Simulation summary

[r2SCAN meta-GGA] SrAgSeF (P4/nmm): 298 K rms displacement ⟨u_c²⟩^(1/2) of silver atoms = 0.142 Å, rms vibrational amplitude of silver in a direction perpendicular to c at 298 K = 0.147 Å, 298 K rms displacement ⟨u_c²⟩^(1/2) of strontium atoms = 0.104 Å, rms vibrational amplitude of strontium in a direction perpendicular to c at 298 K = 0.093 Å, 298 K rms displacement ⟨u_c²⟩^(1/2) of selenium atoms = 0.102 Å, rms vibrational amplitude of selenium in a direction perpendicular to c at 298 K = 0.099 Å
[HSE06+SOC] lapieite (CuNiSbS3), p-type transport: maximum S²σ/τ at 300 K for abs(S) ≥ 100 μV/K = 14 ×10¹⁰ W/(m K² s)
[r2SCAN meta-GGA] sodium lutetium sulfide (R-3m): average phonon frequency of the Na atoms = 157 cm-1, average phonon frequency of the Lu atoms = 105 cm-1, average phonon frequency of the S atoms = 235 cm-1
[HSE06+SOC] BaLaAuTe3 (Cmcm): intrinsic Seebeck coefficient at 600 K with DOS scattering = 542 μV/K, intrinsic Seebeck coefficient at 900 K with DOS scattering = 259 μV/K
[r2SCAN+U] Lu2V2O7 (P1): hull distance = 58 meV per atom, mass density = 6.11 g cm⁻³
[r2SCAN+rVV10] HgZn3Te4 (Pmn21): Hg a-axis RMS displacement at 298 K = 0.156 Å, r.m.s. amplitude of vibration of mercury parallel to the b axis at 298 K = 0.161 Å, 298 K rms displacement ⟨u_c²⟩^(1/2) of mercury atoms = 0.154 Å, Zn a-axis RMS displacement at 298 K = 0.131 Å, r.m.s. amplitude of vibration of zinc parallel to the b axis at 298 K = 0.131 Å, 298 K rms displacement ⟨u_c²⟩^(1/2) of zinc atoms = 0.129 Å
[r2SCAN+SOC] zinc orthostannate (Cmmm), p-type transport (remark: The undoped crystal's own electrons and holes change the coefficient by 10 μV/K or more up to 10¹⁸ per cm³ at 900 K, and the second set's often at heavier doping and lower temperature too. Those values hang on the gap, and on giving electrons and holes the same relaxation time. r2SCAN usually makes a gap too narrow. HSE06 gives these bands a gap of 2.49 eV): Seebeck coefficient S at T = 300 K and doping concentration 1e+18 cm⁻³ = 744 μV/K, Seebeck coefficient S at T = 300 K and doping concentration 1e+19 cm⁻³ = 546 μV/K, Seebeck coefficient S at T = 300 K and doping concentration 1e+20 cm⁻³ = 348 μV/K, Seebeck coefficient S at T = 300 K and doping concentration 1e+21 cm⁻³ = 156 μV/K
[r2SCAN meta-GGA] K2ZnSb(SH)S3 (P-1) (remark: without LO-TO splitting): highest Γ-point phonon frequency = 2651 cm-1